Calculated properties

compound; symmetry; theory; density of states within about 0.2 eV of the Fermi level [states/eV per atom]; spin polarisation near the Fermi level [%]; largest spin moment on one atom [μB]
MnNi₃Ga₂; P3̄m1, no. 164; HSE06; 0.361; -37.98; 4.130